First-principles data

Formula, Space group, System, Method, Result
BaYCuTe₃(001) surface, Cmcm, "top layer half a plane of BaCuTe, then Te", r2SCAN+rVV10, outer atoms move out from slab middle (Cu) -0.54 Å; outer atoms move out from slab middle (Ba) -0.58 Å; outer atoms move out from slab middle (Te) 0.23 Å
Ca₄Ru₂O₉(100) surface, P2₁/c, "top layer half a plane of Ca, then O and Ca", r²SCAN, outer atoms move out from slab middle (Ca) -0.11 Å
Ba₃Pd₂Sb₄(100) surface, C2/m, "top layer half a plane of Ba, then Sb", r2SCAN+rVV10, outer atoms move out from slab middle (Ba) -0.11 Å
antiferroelectric NaCN(101) surface, Pmmn, "top layer CN, then Na", r²SCAN, outer atoms move out from slab middle (N) -0.14 Å; outer atoms move out from slab middle (C) -0.13 Å